Simulation summary

PbCdGe₂P₄ (I4̄, #82) by PET-OMAD-S (machine-learned potential) (remark: doubtful: the cell and its end members may not have kept one structure) -> ΔH_mix relative to CdGeP₂ (I4̄2d) and PbGeP₂ (I4̄2d) 64.30 meV/atom